[r2SCAN+rVV10] α-AlF3(01-12), six-coordinated site, ligand transfer F* + SOCl2 → Cl* + SOFCl, which hands Cl to a top Al atom (originally bonded to 6 F), 1.92 nm² cell: bond length of the newly formed Cl–Al bond in the product state = 2.14 Å
[r2SCAN+rVV10] amorphous Al2O3 surface with an F coverage of 7.2 nm⁻², ligand transfer F* + GaCl3 → Cl* + GaFCl2, which hands Cl to a top Al atom (originally bonded to 2 O and 2 F), 1.11 nm² cell (remark: one patch of a glass that a learned potential made; the surface is metastable, as it has a lower form): bond length of the newly formed Cl–Al bond in the product state = 2.08 Å